CsK2YbP2O8 in P-3m1, #164, substitutional nitrogen impurity at the oxygen site (site 1 of 2), 1 out of 16
functional: DFT-PBEsol
substitution energy: 5.4 eV

Cd3PCl3 in Pm, #6, substitutional sulfur impurity at the phosphorus site, 1 out of 4
functional: DFT-PBEsol
substitution energy: -0.1 eV

K2LiSb in Cmcm, #63, substitutional cobalt impurity at the lithium site, 1 out of 8
functional: DFT (LDA)
remark: doubtful: it includes the strain energy of another functional's geometry
substitution energy: 2.7 eV

Sc2ZrS3 in P63/mmc, #194, substitutional hafnium impurity at the zirconium site, 1 out of 6
functional: DFT-r2SCAN
substitution energy: 0.5 eV

low-pressure magnesium boron nitride, substitutional arsenic impurity at the nitrogen site (5-fold site), 1 out of 24
functional: DFT-PBEsol
substitution energy: 3.1 eV

NbIn in I4/mmm, Pb substituting for In, 1 in 12
functional: DFT-PBEsol
substitution energy: 0.4 eV

Hf3ZrTiN5 in R3m, #160, substitutional carbon impurity at the nitrogen site (site 2 of 5), 1 out of 20
functional: DFT-PBEsol
substitution energy: 1.5 eV

3R β-CuCNS in R3m, #160, substitutional titanium impurity at the copper site, 1 out of 16
functional: r2SCAN+D3(BJ)-ATM
substitution energy: 0.4 eV

Ba4B2N4O in Cmce, #64, substitutional aluminum impurity at the boron site, 1 out of 8
functional: SevenNet-0 (machine-learned potential)
substitution energy: 3.2 eV

Pt3Se4 in R-3m, P substituting for Se (site 2 of 2), 1 in 16
functional: DFT-HSE06
remark: doubtful: it includes the strain energy of another functional's geometry
substitution energy: -0.2 eV

Cd6S4SeTe in P1, #1, substitutional gallium impurity at the cadmium site (next to 3 S and 1 Se), 1 out of 24
functional: DFT-PBEsol
substitution energy: 0.7 eV

pavonite (AgBi3S5), substitutional antimony impurity at the bismuth site (site 1 of 3), 1 out of 18
functional: DFT (LDA)
remark: doubtful: it includes the strain energy of another functional's geometry
substitution energy: 0.3 eV

BiAlF6 in R-3, #148, substitutional germanium impurity at the bismuth site, 1 out of 4
functional: r2SCAN+rVV10
substitution energy: 2.2 eV

Mg6ZnGa in I4/mmm, #139, substitutional thallium impurity at the gallium site, 1 out of 5
functional: SevenNet-0 (machine-learned potential)
substitution energy: 0.5 eV

TiRuPtAl in P4mm, #99, substitutional zirconium impurity at the titanium site, 1 out of 8
functional: DFT-r2SCAN
substitution energy: 0.4 eV

ilmenite-type cadmium metastannate, substitutional calcium impurity at the tin site, 1 out of 8
functional: optB86b-vdW
remark: doubtful: it includes the strain energy of another functional's geometry
substitution energy: 1.2 eV